Computed values

ZrNi₂Zn₃ (P6/mmm, no. 191) by PET-OMat-S (machine-learned potential) (remark: without LO-TO splitting) => highest zone-center phonon frequency 332 cm⁻¹
Ti₂FeN (P6₃/mmc, no. 194) by DFT (LDA) (remark: doubtful; without LO-TO splitting) => highest zone-center phonon frequency 609 cm⁻¹
VCu₃ (Pmmn, no. 59) by DFT-PBEsol (remark: without LO-TO splitting) => highest zone-center phonon frequency 284 cm⁻¹
HfMoTa₂Si₄ (Pmmm, no. 47) by DFT-PBEsol (remark: without LO-TO splitting) => highest zone-center phonon frequency 388 cm⁻¹